DFT results

| Crystal | Space group | Method | Remark | Result |
|---|---|---|---|---|
| LiCu | P4/mmm | r²SCAN | - | ρ0 × λ (∥ c) 8.898 10⁻¹⁶ Ω m² |
| rhombohedral SrHg | R-3m | revPBE | - | ρ0 × λ (∥ c) 15.20 10⁻¹⁶ Ω m² |
| tetragonal AlAg | P4/mmm | GGA-PBE | - | ρ0 × λ (∥ c) 8.284 10⁻¹⁶ Ω m² |
| L10 CuNi | - | GGA-PBE | doubtful | ρ0 × λ (∥ c) 9.205 10⁻¹⁶ Ω m²; ΔH_mix from the Fm-3m end members Ni and Cu 49.14 meV per atom |
| rhombohedral BeZn | R-3m | GGA-PBEsol | - | ρ0 × λ (∥ c) 15.40 10⁻¹⁶ Ω m²; ΔH_mix from the P63/mmc end members Be and Zn 105.9 meV per atom |
| rhombohedral Li | R-3m | WC | - | ρ0 × λ (∥ c) 9.403 10⁻¹⁶ Ω m² |
| rhombohedral AgCd | R-3m | GGA-PBEsol | - | ρ0 × λ (∥ c) 8.874 10⁻¹⁶ Ω m² |
| RuO2 | P42/mnm | GGA-PBE | - | ρ0 × λ (∥ c) 11.55 10⁻¹⁶ Ω m² |